| Formula | Space group | Case | Functional | Remark | Result |
|---|---|---|---|---|---|
| polar Pca2₁ Hf$_{0.5}$Zr$_{0.5}$O$_2$ containing In on 12.5% of cation sites together with compensating O-site vacancies on 3.12% of O sites | - | no applied stress, one SQS realization with cell contents Hf$_{14}$Zr$_{14}$In$_4$O$_{62}$ | DFT (PBEsol) | not checked against measurements | tr(ε$_∞$)/3 5.23 |
| cubic yttria | - | tin on the yttrium site, 8a site, CN = 6 (O), d$_{avg}$ = 2.28 Å | r2SCAN with HSE06 band edges | such peaks were too low in GaN; this method missed its lab check on levels | vertical emission energy for radiative hole capture by the -1 state 2.34 eV |
| P21/c Hf$_{0.5}$Zr$_{0.5}$O$_2$ with 6.25% of the cations replaced by Ge | - | +1% biaxial strain relative to the polar phase's (001) plane, lowest-energy orientation for this phase, one Hf$_{15}$Zr$_{15}$Ge$_2$O$_{64}$ SQS cell | r2SCAN+rVV10 | not checked against measurements | direction-averaged clamped-strain static permittivity 18.5; low-frequency clamped dielectric constant normal to the film, long and twofold axes in-plane 21.4; tr(ε$_∞$)/3 4.69; lowest principal low-frequency permittivity at constant strain, electronic plus ionic 15.5; intermediate principal static dielectric constant (strain-clamped) 18.5; largest principal static ε$_r$ at constant strain 21.4 |
| pair of neutral Tc and In atoms in vacuum | - | zero of energy at infinitely separated atoms, lowest electronic state obtained | scalar-relativistic MP2 | not checked against measurements | interaction energy at a separation of 0.4 Å 5720.9 eV; interaction energy at a separation of 0.45 Å 4092.2 eV; interaction energy at a separation of 0.5 Å 3031.7 eV; interaction energy at a separation of 0.6 Å 1737.5 eV; interaction energy at a separation of 0.7 Å 1006.2 eV; interaction energy at a separation of 0.8 Å 588.2 eV |
| InGaZnO$_4$ in the amorphous state | - | Zn atom (neighbours O at 1.92, 1.99, 2.25 and 2.37 Å; H at 1.72 Å; nearest metal Ga at 3.03 Å; 1.72 Å from the defect) at an O vacancy holding one H (charge +1; as H on metal; the missing O was bonded to 3 In and 1 Zn; nearest metals Zn at 2.1 Å, In at 2.1 Å, In at 2.6 Å, In at 2.8 Å and Ga at 3.0 Å) | HSE06 ΔSCF on r2SCAN geometries | not checked against measurements; a learned potential made the glass; the structure isn't a minimum in HSE06; without the cell's charged background, about 0.2 eV higher per unit of positive charge | XPS chemical shift ΔE$_b$ of the Zn 2p level relative to its mean in the defect-free film 0.22 eV |
| CH$_3$CHC(ads) on TaSi$_2$(10-12) with Si termination | - | - | optB88-vdW//rev-vdW-DF2 | the same calculation in rev-vdW-DF2 missed its lab check | ΔE$_f$ [CH$_4$(g)/H$_2$(g) reference] 2.24 eV |
| silicon nitride (Si$_3$N$_4$) | - | knocked-on nitrogen atom, prototype: β-Si$_3$N$_4$, PKA site: on 3-fold axis, CN = 3 (Si), cell: 182 atoms, T = 0 K, PKA direction: [0.03 -0.27 0.24 1], angle to PKA→bonded neighbor vector: 41°, impact parameter b = 0.9 Å for N 2.7 Å ahead, E$_{PKA}$ = 17.2 eV, one trajectory | r2SCAN molecular dynamics | - | E$_{pot}$(t = 27.54 fs) − E$_{pot}$(perfect crystal) 11.59 eV; E$_{pot}$(t = 38.78 fs) − E$_{pot}$(perfect crystal) 14.23 eV; E$_{pot}$(t = 59.83 fs) − E$_{pot}$(perfect crystal) 13.98 eV; E$_{pot}$(t = 87.72 fs) − E$_{pot}$(perfect crystal) 13.72 eV; E$_{pot}$(t = 129.83 fs) − E$_{pot}$(perfect crystal) 12.51 eV; E$_{pot}$(t = 195.26 fs) − E$_{pot}$(perfect crystal) 11.72 eV |
| ruthenium aluminide (RuAl) | Pm-3m, cubic | interstitial fluorine atom | RPBE | not checked against measurements | ΔE$_f$ relative to the most stable F site (Ru-rich limit set by E$_f$ = 0 for a native defect) 0.92 eV; ΔE$_f$ relative to the most stable F site (Al-rich limit set by E$_f$ = 0 for a native defect) 1.96 eV; relative formation energy of F (most stable site = 0) at chemical potentials midway between the two limits 1.44 eV |
| clean NiSi(010) surface (indexed in Pnma with b as the shortest axis) | - | surface Ni atom (bonded to 5 Si, and to Ni of the adsorbate; 0.1 Å below the adsorbate-free surface's top heavy atom) beside reacted Ni(CO)4 (split into C3NiO3 (on Ni and Si) and CO (on Ni)), coverage 0.89 × 10¹⁴ cm⁻² | r2SCAN ΔSCF on r2SCAN+rVV10 geometries | its lab check passed, but had no case like this; the thin slab distorts; the surface is metastable, as it has a lower form; other products may be lower | Ni 2p3/2 chemical shift referenced to the substrate's own Ni 2p3/2 line -0.73 eV; Ni 2p3/2 BE shift from the substrate line (initial-state part only) -0.61 eV; final-state component of the Ni 2p3/2 CLS (referenced to the substrate line) -0.12 eV |
| zinc-blende aluminum arsenide | F-43m, cubic | silicon–vacancy complex ($\mathrm{Si_{Al}}$–$\mathrm{V_{Al}}$), most stable configuration on the diffusion path | DFT (PBEsol) | not checked against measurements | algebraically smallest eigenvalue of P$_{ij}$, the elastic dipole tensor, in the -2 charge state with E$_F$ at the valence-band edge (positive if the crystal expands) -9.8 eV; second-largest principal value of the elastic dipole tensor P$_{ij}$ at q = -2 with the Fermi level at the valence band edge (positive sign for expansion) -9.3 eV; elastic dipole tensor, max. principal value (q = -2, E$_F$ at VBM, > 0 for expansion) -8.6 eV |
| HfO2 | P21/c | baddeleyite structure, axes a < b < c, β = 100°, in compression along [010], other stresses relaxed | r2SCAN meta-GGA | - | separation of the hafnium–oxygen neighbours most extended by the load at 9% applied compressive strain 2.323 Å |
| W6/Pt(111) | - | lowest in energy among the flat-lying isomers | r2SCAN+rVV10 | the program warned about an electronic state | shortest W-W distance in the cluster 2.41 Å; nearest-neighbour distance to surface Pt 2.49 Å; sum of the Bader charges of the cluster atoms 3.23 e; sum of the Hirshfeld spin moments of the cluster atoms 1.4 μB; cluster adhesion energy referenced to the unrelaxed gas-phase cluster in its supported shape (positive means bound) 22.66 eV |
| Y_Hf at the 180° domain wall on (010) in polar orthorhombic HfO$_2$ (space group Pca2_1) | - | tetragonal mode preserved across the wall, polar layers in registry, charge state -1, defect at (0, 0, 0) in the nonpolar parent cell, one defect per 53 Å² of wall, wall motion with O remaining inside its cation tetrahedron | r2SCAN+rVV10 | not checked against measurements | energy barrier for moving the defect-free domain wall over the same wall area 0.264 eV |
| reaction of the F⁻ anion with SiH$_2$(GeH$_3$)–GeH$_3$ (model compound for SiGe) that cleaves the Si–Ge linkage in water | - | associative pathway, 3 additional explicit waters, etchant concentration 1 mol/L | DLPNO-CCSD(T)/CBS//B3LYP-D4 plus ωB97M-V/SMD solvation | this method missed its lab check; the change with temperature is unreliable; ωB97M-V's barriers for Ge and SiGe are far above those from measured etch rates | log10 of the per-bond transition state theory rate in s⁻¹ at 80 °C in 1 M etchant -1.9 |
| CH$_3$C(O)OOH + SiH$_2$(OH)(SiH$_2$SiH$_3$) → CH$_3$COOH + SiH$_2$(OH)(OSiH$_2$SiH$_3$) (in water) | - | purely implicit solvation in pure water, undissociated molecules at 1 M | ωB97M-V/C-PCM//B3LYP-D4 | checked against only a few measurements | ΔG at 25 °C -527.2 kJ mol⁻¹ |
| reaction Ti(N(CH3)2)4(g) + 2 SiH3N(CH3)2(g) → TiSi2(s) + 6 CH3NCH2(g) + 6 H2(g) | - | - | ωB97M(2) with measured sublimation enthalpies and rev-vdW-DF2's formation energy of the solid | the same calculation in ωB97M-V missed its lab check | enthalpy of reaction at 298 K 6.55 eV |
| SiO$_2$(101) (α-cristobalite, single SiOH: 4.9 nm⁻²) | - | C atom (in C16H41HfN4; bonded to 3 H and C; 3.0 Å above the adsorbate-free surface's top heavy atom; one of 7 alike) of reacted Hf(NEt2)4 (turned into C16H41HfN4 (with H from the slab, on O)), coverage 0.61 × 10¹⁴ cm⁻² | r2SCAN+rVV10 | other products may be lower | bond distance R(C–H) 1.09 Å; C–C bond length 1.52 Å |
| amorphous In-Ga-Zn-O (In:Ga:Zn = 2:1:2) | - | In atom (bonded to 5 O; to 6 O without the defect; 2.59 Å from the defect) at an O vacancy holding one H (charge +1; as H on metal; the missing O was bonded to 2 In, 1 Ga and 1 Zn; nearest metals Zn at 1.9 Å, In at 2.2 Å, Ga at 2.4 Å, In at 2.6 Å and Zn at 3.1 Å) | LAK on r2SCAN geometries | such values missed their lab check, which had only other elements; a learned potential made the glass | nuclear quadrupole interaction constant C_Q(¹¹⁵In) 192 MHz |
| pristine W(110) | - | reaction Zr(NMe2)4 → C8H23N4Zr* + H* (by C-H scission; Zr(NMe2)4 = tetrakis(dimethylamido)zirconium) at a full inhibitor layer of (dimethylamino)trimethylsilane (bound by SiMe3(NMe2) → SiC5H14N* + ½ H2; 2.0 per nm²), less one molecule per cell,, surface cell area 1.48 nm², p = 10 Pa | transition-state theory on rev-vdW-DF2//r2SCAN+rVV10 | not checked against measurements; other bonds change too; with estimated vibrations | log10(r$_{net}$ / s⁻¹) per site at 150 °C, competing reactions neglected 4.2; log10(r$_{net}$ / s⁻¹) per site at 250 °C, competing reactions neglected 4.1; log10(r$_{net}$ / s⁻¹) per site at 350 °C, competing reactions neglected 3.9 |
| anion dissociation (NI$_3$⁻ → NI$_2$ + I⁻, gas phase) | - | - | ωB97M-V//ωB97X-D3(BJ) | not checked against measurements | dissociation energy at 0 K 0.49 eV |
| gaseous Ta(OMe) | - | name: methoxotantalum | CCSD(T)//ωB97X-D3(BJ) | not checked against measurements | VDE (anion) 0.44 eV |
| Br-terminated Si(100)-(2×1) (one Br per dimer atom) | - | etch step (*Si)2(*SiBr)SiBr + HF(g) → (*Si)2(*SiBr)SiF + HBr(g) (HF replacing Br), in-plane cell area of 1.18 nm² | transition-state theory on HSE06-D3(BJ)//r2SCAN+rVV10 with a CCSD(T) cluster correction | r2SCAN+rVV10 missed its lab check on barriers | log10(r/s⁻¹) for barrier crossing per vacant site from the gas at 1 Torr and 25 °C -17.7; log10(r/s⁻¹) for barrier crossing per vacant site from the gas at 1 Torr and 250 °C -8.8; log10(r/s⁻¹) for barrier crossing per vacant site from the gas at 1 Torr and 600 °C -4.0 |
| SiGe (F-43m) with N replacing 3.12% of the Si atoms (7.3×10²⁰ cm⁻³) | - | atomically ordered alloy, neutral dopants on a regular lattice, r2SCAN cell of the dopant-free crystal, SOC off | HSE06 on r2SCAN geometries | not checked against measurements | energy of the L valley above the CBM (undoped) 0.427 eV |
| MoO$_2$Br$_2$(ads) → MoOBr$_2$(ads) + O(ads) on Mo(110) at an O precoverage of 8.0 nm⁻² | - | A = 1.12 nm² | r2SCAN+rVV10//rev-vdW-DF2 | the same calculation in rev-vdW-DF2 missed its lab check on clean surfaces' barriers; the layer rearranges into a higher form than its reference, and a lower one may exist; it may split as it lands; the barrier may be far too high, as the path may not begin at the reactant's lowest pose; the saddle has no imaginary mode on a rigid slab | activation energy from the adsorbed reactant 0.52 eV |
| rhodium silicide (RhSi) | Pnma, orthorhombic | interstitial nitrogen atom, NH$_3$ and H$_2$ partial pressures of 1 bar each, compound formation neglected | RPBE on rescaled r2SCAN geometries | not checked against measurements | log10 of the nitrogen solubility (atoms per host atom) at 100 °C -38.0; log10 of the nitrogen solubility (atoms per host atom) at 400 °C -20.7; log10 of the nitrogen solubility (atoms per host atom) at 800 °C -12.5 |
| pair of neutral Ne and Kr atoms in vacuum | - | zero of energy at infinitely separated atoms, lowest electronic state obtained | scalar-relativistic ωB97M-V | the same calculation in r2SCAN missed its lab check on noble gases' repulsion below 80 eV | interaction energy at a separation of 2.8 Å 0.076 eV; interaction energy at a separation of 3 Å 0.025 eV |
| gas-phase dissociation RuMe2⁻ → RuMe + CH3⁻ | - | - | ωB97M-V//ωB97X-D3(BJ) | not checked against measurements; a ground state's spin is unsure | dissociation energy at 0 K 3.29 eV |
| Si–Si scission by HF(aq) in SiH$_3$-SiH$_3$ (Si cluster model) | - | associative pathway, 3 additional explicit waters, etchant concentration 1 mol/L | ωB97M-V/SMD//B3LYP-D4 | this method missed its lab check | activation free energy at 25 °C (largest rise from the reactants or any earlier minimum) 108.3 kJ mol⁻¹; log10 of the per-bond transition state theory rate in s⁻¹ at 25 °C in 1 M etchant -6.2; log10 k$_{Eyring}$ (second order, per bond, k in L mol⁻¹ s⁻¹, dilute limit, 25 °C) -6.2 |
| the aqueous reaction H13FSi9 (SMILES F[Si]12[SiH2][SiH]3[SiH2][SiH]([SiH2][SiH]1[SiH2]3)[SiH2]2) + H2O → H15FOSi9 (SMILES O[Si]1(F)[SiH2][SiH]2[SiH2][SiH]([SiH3])[SiH2][SiH]1[SiH2]2) | - | undissociated molecules at 1 mol/L in pure water, no explicit solvent | PBE0-D3(BJ)/SMD//B3LYP-D4 | checked against only a few measurements | ΔG at 25 °C -53.9 kJ mol⁻¹ |
| the reaction RuH2(PF3)2* → RuH(PF3)2* + H* on Ru(0001) | - | - | r2SCAN+rVV10//rev-vdW-DF2 | the same calculation in rev-vdW-DF2 missed its lab check; a ligand is bound by another atom than usual | activation energy from the adsorbed reactant 0.16 eV |
| an O vacancy near the interface of amorphous Al2O3 on amorphous InGaZn4O7 | - | 3.9 Å into the amorphous Al2O3 from interface 2, at a site bonded to 4 Al | HSE06 hybrid DFT | one site in one model; one charge is only metastable; this method missed its lab check; includes rebonding | ε$_{vert}$(0→+1) − E$_{VBM}$(a-InGaZn$_4$O$_7$) 1.83 eV; lattice relaxation energy following the vertical 0 → +1 transition 1.71 eV; mass-weighted displacement ΔQ between charge states +1 and 0 3.7 amu^½ Å |
| rupture of the silicon–oxygen bond of the low-k organosilicate model compound Si(OSiH$_3$)$_2$(CH$_3$)-OSiH$_3$ by the combined action of H$_3$PO$_4$ and H$_3$O⁺ in an aqueous medium | - | 3 additional explicit water molecules, 1 M preassociated etchant, direct pathway without adduct formation | LC-ωPBE-D3(BJ)/SMD//B3LYP-D4 | this method missed its lab check | activation free energy at 25 °C (largest rise from the reactants or any earlier minimum) 64.2 kJ mol⁻¹; base-10 logarithm of the per-bond Eyring rate in s⁻¹ at 25 °C and a pre-associated etchant concentration of 1 mol L⁻¹ 1.5 |